DFT results

Compound	Symmetry	System	Method	Result
RhNi2Al3	P4/mmm	-	PBEsol	D(E) averaged from about 0.2 eV below to about 0.2 eV above EF 0.372 states/eV per atom; G_VRH 87.16 GPa; modulus of elasticity (Hill average) 226.0 GPa; C11 268.4 GPa; C12 134.2 GPa; C13 156.1 GPa
B4ScV	-	(11-20) thin film, thickness ≈ 8 Å, Lu substituted for the outermost Sc	PBEsol	D(E) averaged from about 0.2 eV below to about 0.2 eV above EF 0.335 states/eV per atom
AgAuSc	P4/nmm, tetragonal	-	HSE06	D(E) averaged from about 0.2 eV below to about 0.2 eV above EF 0.256 states/eV per atom
(100) Ca2GePd2 surface	C2/c, monoclinic	film thickness 9.4 Å	r²SCAN	D(E) averaged from about 0.2 eV below to about 0.2 eV above EF 0.425 states/eV per atom
(110) C3Hf2Zr surface	I4/mmm, tetragonal	film thickness 6.9 Å	r²SCAN	D(E) averaged from about 0.2 eV below to about 0.2 eV above EF 0.147 states/eV per atom
(100) Nb4Ru surface	C2/m, monoclinic	film thickness 12.9 Å	WC	D(E) averaged from about 0.2 eV below to about 0.2 eV above EF 0.964 states/eV per atom
AgAuMg2	-	(110) thin film, slab thickness of about 9 Å	TM	D(E) averaged from about 0.2 eV below to about 0.2 eV above EF 0.354 states/eV per atom
(001) Mo8TaW2 surface	C2/m, monoclinic	film thickness 5.9 Å	PBEsol	D(E) averaged from about 0.2 eV below to about 0.2 eV above EF 1.060 states/eV per atom
GeSiCSn	Pmm2	-	LDA	D(E) averaged from about 0.2 eV below to about 0.2 eV above EF 0.162 states/eV per atom
(100) AlCCo2Y surface	Cmcm, orthorhombic	film thickness 5.7 Å	HSE06	D(E) averaged from about 0.2 eV below to about 0.2 eV above EF 0.420 states/eV per atom
Ta2AgAl3	P63/mmc	(10-10) surface, 9.0 Å film	SOGGA	D(E) averaged from about 0.2 eV below to about 0.2 eV above EF 0.461 states/eV per atom
(001) Ni3Rh2 surface	Immm, orthorhombic	film thickness 12.8 Å	HSE06	D(E) averaged from about 0.2 eV below to about 0.2 eV above EF 0.381 states/eV per atom; DOS spin polarization near EF -48.37 %; maximum spin magnetic moment on a single atom 1.268 μ_B